Computed values

Meep, on r²SCAN+rVV10 with the gap of HSE06 gives AgInTeSe (Pna21) a wire-grid extinction ratio (ER) at λ = 248 nm of 47.1 dB and a transmission of the wire grid at 248 nm of 42 %.

an index that was given by hand gives delafossite CuCoO<sub>2</sub> (gap: HSE06, wavelength: 248, period: 100, width: 30, height: 150) (remark: with an index that was given by hand) a wire-grid extinction ratio (ER) at λ = 248 nm of 62.9 dB, a transmission of the wire grid at 248 nm of 41 %, a n (film, λ = 248 nm) of 2.78 and a k (film, λ = 248 nm) of 1.62.

Meep, on r²SCAN with the gap of HSE06 predicts that KBaInMoO6 (F-43m) has a wire-grid extinction ratio (ER) at λ = 248 nm of 38.4 dB and a transmission of the wire grid at 248 nm of 43 %.

Meep, on r²SCAN with the gap of HSE06 gives trigonal NaLa<sub>2</sub>BiSe<sub>2</sub> (P-3m1) a wire-grid extinction ratio (ER) at λ = 248 nm of 35.8 dB and a transmission of the wire grid at 248 nm of 44 %.

Meep, on r²SCAN with the gap of G0W0 from r²SCAN gives tetragonal Pd<sub>2</sub>ZrS<sub>4</sub> (I4<sub>1</sub>/a) (gap: G0W0, wavelength: 248, period: 100, width: 30, height: 150) a wire-grid extinction ratio (ER) at λ = 248 nm of 39.3 dB and a transmission of the wire grid at 248 nm of 42 %.

Meep, on r²SCAN+U with the gap of HSE06 gives rhombohedral Cu<sub>5</sub>Co<sub>3</sub>GaAlO<sub>10</sub> (R3m) a wire-grid extinction ratio (ER) at λ = 248 nm of 52.0 dB and a transmission of the wire grid at 248 nm of 42 %.

Meep, on r²SCAN with the gap of HSE06 predicts that monoclinic Cu<sub>2</sub>SiS<sub>3</sub> (Cc) has a wire-grid extinction ratio (ER) at λ = 248 nm of 49.5 dB and a transmission of the wire grid at 248 nm of 40 %.

Meep, on r²SCAN with the gap of HSE06 gives triclinic V<sub>3</sub>SbO<sub>10</sub> (P1) (gap: HSE06, wavelength: 248, period: 100, width: 30, height: 150) a wire-grid extinction ratio (ER) at λ = 248 nm of 47.9 dB and a transmission of the wire grid at 248 nm of 41 %.

Meep, on r²SCAN gives orthorhombic Mg<sub>8</sub>Ru<sub>5</sub>Os<sub>3</sub>B<sub>32</sub> (Pmm2) a wire-grid extinction ratio (ER) at λ = 248 nm of 40.4 dB and a transmission of the wire grid at 248 nm of 42 %.

Meep, on r²SCAN gives cubic Sc<sub>4</sub>PtAu<sub>3</sub> (Im-3m) (gap: HSE06, wavelength: 248, period: 100, width: 30, height: 150) a wire-grid extinction ratio (ER) at λ = 248 nm of 38.2 dB and a transmission of the wire grid at 248 nm of 43 %.

Meep, on r²SCAN gives cubic Bi<sub>3</sub>Rh<sub>3</sub>O<sub>11</sub> (Pn-3) (gap: HSE06, wavelength: 248, period: 100, width: 30, height: 150) a wire-grid extinction ratio (ER) at λ = 248 nm of 50.1 dB and a transmission of the wire grid at 248 nm of 40 %.

Meep, on r²SCAN gives Tc3H (R-3c) a wire-grid extinction ratio (ER) at λ = 248 nm of 30.2 dB and a transmission of the wire grid at 248 nm of 65 %.

Meep, on r²SCAN+U with the gap of HSE06 gives rutile titania a wire-grid extinction ratio (ER) at λ = 248 nm of 44.0 dB and a transmission of the wire grid at 248 nm of 37 %.

Meep, on r²SCAN with the gap of HSE06 gives orthorhombic Cs<sub>2</sub>MgZn<sub>2</sub>Te<sub>4</sub> (Ibam) a wire-grid extinction ratio (ER) at λ = 248 nm of 45.3 dB and a transmission of the wire grid at 248 nm of 39 %.

Meep, on r²SCAN with the gap of HSE06 gives Li2MgGeTe4 (I-4) a wire-grid extinction ratio (ER) at λ = 248 nm of 45.3 dB and a transmission of the wire grid at 248 nm of 37 %.

Meep, on r²SCAN with the gap of HSE06 predicts that tetragonal TlBiO<sub>2</sub> (I-4) has a wire-grid extinction ratio (ER) at λ = 248 nm of 38.3 dB and a transmission of the wire grid at 248 nm of 44 %.

Meep, on r²SCAN gives rhombohedral NaY<sub>3</sub>Se<sub>4</sub> (R-3m) a wire-grid extinction ratio (ER) at λ = 248 nm of 34.9 dB and a transmission of the wire grid at 248 nm of 44 %.

an index that was given by hand predicts that tetragonal Ag<sub>2</sub>ZnSiSe<sub>4</sub> (I-4) (gap: HSE06, wavelength: 248, period: 100, width: 30, height: 150) (remark: with an index that was given by hand) has a wire-grid extinction ratio (ER) at λ = 248 nm of 54.5 dB, a transmission of the wire grid at 248 nm of 41 %, a n (film, λ = 248 nm) of 2.77 and a k (film, λ = 248 nm) of 1.54.

Meep, on r²SCAN+U with the gap of HSE06 predicts that LiCuO2 (C2/m) has a wire-grid extinction ratio (ER) at λ = 248 nm of 25.2 dB and a transmission of the wire grid at 248 nm of 44 %.

Meep, on r²SCAN+U with the gap of HSE06 predicts that orthorhombic FeTi<sub>3</sub>Nb<sub>2</sub>O<sub>12</sub> (Cmmm) has a wire-grid extinction ratio (ER) at λ = 248 nm of 38.0 dB and a transmission of the wire grid at 248 nm of 44 %.

Meep, on r²SCAN with the gap of HSE06 gives monoclinic Pb<sub>6</sub>TiO<sub>8</sub> (P2<sub>1</sub>) a wire-grid extinction ratio (ER) at λ = 248 nm of 45.8 dB and a transmission of the wire grid at 248 nm of 41 %.

an index that was given by hand predicts that Bi2O2Se (I4/mmm) (gap: HSE06, wavelength: 248, period: 100, width: 30, height: 150) (remark: a lower bound, with an index that was given by hand) has a wire-grid extinction ratio (ER) at λ = 248 nm of 66.1 dB.

Meep, on r²SCAN+U with the gap of VASP's G0W0 from r²SCAN predicts that Ni₂PdPtO₆ (R3) (gap: G0W0, wavelength: 248, period: 100, width: 30, height: 150) has a wire-grid extinction ratio (ER) at λ = 248 nm of 40.7 dB and a transmission of the wire grid at 248 nm of 42 %.

Meep, on r²SCAN with the gap of HSE06 gives sulvanite-type copper tantalum telluride a wire-grid extinction ratio (ER) at λ = 248 nm of 32.9 dB and a transmission of the wire grid at 248 nm of 45 %.

Meep, on r²SCAN+U with the gap of HSE06 predicts that trigonal Ni<sub>3</sub>PdPt<sub>2</sub>O<sub>9</sub> (P-3) (gap: HSE06, wavelength: 248, period: 100, width: 30, height: 170) has a wire-grid extinction ratio (ER) at λ = 248 nm of 60.3 dB and a transmission of the wire grid at 248 nm of 36 %.

Meep, on r²SCAN+rVV10 with the gap of HSE06 predicts that tetragonal Li<sub>2</sub>BeSnTe<sub>4</sub> (I-4) has a wire-grid extinction ratio (ER) at λ = 248 nm of 65.1 dB and a transmission of the wire grid at 248 nm of 41 %.

Meep, on r²SCAN with the gap of HSE06 gives orthorhombic HfNb<sub>2</sub>ON<sub>4</sub> (Cmc2<sub>1</sub>) a wire-grid extinction ratio (ER) at λ = 248 nm of 41.3 dB and a transmission of the wire grid at 248 nm of 42 %.

Meep, on r²SCAN with the gap of HSE06 gives tetragonal Li<sub>3</sub>In<sub>2</sub>GaTe<sub>6</sub> (I-42d) a wire-grid extinction ratio (ER) at λ = 248 nm of 44.5 dB and a transmission of the wire grid at 248 nm of 42 %.

Meep, on r²SCAN with the gap of HSE06 gives SnGeO2 (P4mm) a wire-grid extinction ratio (ER) at λ = 248 nm of 45.6 dB and a transmission of the wire grid at 248 nm of 42 %.

Meep, on r²SCAN with the gap of HSE06 predicts that orthorhombic Tl<sub>2</sub>Ti<sub>2</sub>O<sub>7</sub> (P2<sub>1</sub>2<sub>1</sub>2<sub>1</sub>) has a wire-grid extinction ratio (ER) at λ = 248 nm of 57.5 dB and a transmission of the wire grid at 248 nm of 41 %.

Meep, on r²SCAN predicts that hexagonal HoHg<sub>3</sub> (P6<sub>3</sub>/mmc) has a wire-grid extinction ratio (ER) at λ = 248 nm of 18.7 dB and a transmission of the wire grid at 248 nm of 44 %.

Meep, on r²SCAN predicts that PdSe (P42/m) has a wire-grid extinction ratio (ER) at λ = 248 nm of 25.1 dB and a transmission of the wire grid at 248 nm of 44 %.